ZrTi6Ge4 (C2/m), Al_Ge center (10-fold site), 1 in 12 / r2SCAN / near-Fermi-level density of states (DOS, window half-width ≈ 0.4 eV): 0.917 states/eV per atom
Au4Cu (101) (I4/mmm), 11.3 Å film / HSE06 / E_vac − EF: 4.91 eV
SrPtGa (P6_3/mmc), Cd_Ga center, 1 in 8 / HSE06 / near-Fermi-level density of states (DOS, window half-width ≈ 0.4 eV): 0.468 states/eV per atom
GaIn4BP6 (Cm) / PET-MAD-S 1.6+D3(BJ) (machine-learned potential) / bulk modulus K: 78 GPa
Ca2Ru2O7 (I4_1/amd), Cl_O center (next to 4 Ca), 1 in 28 / SevenNet-l3i5 (machine-learned potential) / substitutional energy: 0.52 eV
Hf3VN4 (Pm-3m) / r2SCAN (remark: not the ground state) / total magnetic moment per atom: 0.32 μ_B/atom
CoPdNi (001) (C2/m), 10.1 Å film / r2SCAN / total magnetic moment per atom: 1.03 μ_B/atom
Au2Ag7Sn3 (Amm2), Ga_Sn center (next to 6 Ag and 6 Sn), 1 in 9 / r2SCAN / cell parameter a: 9.612 Å / lattice parameter b: 3.033 Å / unit cell dimension c: 15.82 Å / average nearest-neighbor distance at the 12-coordinate dopant site: 3.019 Å / volume change per atom: -1.467 %
MoWVSe6 (Cm) / r2SCAN+D3(BJ) / mean atomic volume: 20.4 A^3/atom
ZrV2Te6 (C2/m), two-dimensional crystal, 2 layers / rVV10 / energy of cleavage: 0.45 J/m2
Y2ZrRh3 (10-10) (P-3m1), 4.1 Å film / PET-OMat-S (machine-learned potential) / surface energy per unit area: 1.31 J/m2
ZrTi4Co (110) (P4/mmm), 4.2 Å film / PBEsol+DMFT / calculated band gap: 0.00 eV
Pd3CuIn2 (110) (P4/mmm), 9.2 Å film / HSE06 / near-Fermi-level density of states (DOS, window half-width ≈ 0.2 eV): 0.352 states/eV per atom
Be3Nb (R-3m), neutral Nb vacancy (16-fold site), 48-atom cell / r2SCAN / near-Fermi-level density of states (DOS, window half-width ≈ 0.4 eV): 0.328 states/eV per atom
CaLaAgTe3 (010) (P2_1/m), 8.7 Å film / HSE06 (remark: doubtful: it includes the strain energy of another functional's geometry) / surface energy per unit area: 0.66 J/m2
FePd3 (P6_3/mmc), neutral B_i center, 24-atom cell / HISS (remark: doubtful: the cells may be in different spin or electronic states, so their differences needn't come from the stated change) / near-Fermi-level density of states (DOS, window half-width ≈ 0.4 eV): 0.287 states/eV per atom / spin polarization near the Fermi level: -23.07 % / cell spin magnetic moment: 23.05 μB / max. atomic spin moment ms: 3.642 μB